compound	space group	theory	remark	mixing energy relative to ZnO and CuO in the Fm-3m structure [meV/atom]
ZnCu3O4	Pm-3m	r²SCAN	doubtful: it includes the strain energy of another functional's geometry	-0.296